Computed values

- Ni₂₁Sn₂P₁.₃₃₃B₄.₆₆₇ [Fm3̄m], configurationally random alloy: DFT-r2SCAN average volume per atom 10.3 Å3/atom